Cu3Au-type HfIr₃ | DFT-LDA | lowest optical-branch frequency at the BZ center (negative for an imaginary mode) 136.0 1/cm